Si(100)-(2×1), with one H on each dimer atom, surface Si atom (bonded to 3 Si, and to Co of the adsorbate; 0.2 Å below the adsorbate-free surface's top heavy atom; one of 2 alike) beside the adsorbed product of the step Si-H* + CoCp2 → Si-Co(C5H5)* + CpH, coverage 0.85 per nm² | HSE06 ΔSCF on r²SCAN+rVV10 geometries (remark: its lab check passed, but had no case like this; the product may have lower forms) | Si 2p3/2 core-level binding energy (CLBE, from the surface's pre-adsorption vacuum level, aligned to one measured peak) 103.68 eV | silicon 2p3/2 core-electron binding energy shift (ΔCEBE) from the same level in the substrate -0.23 eV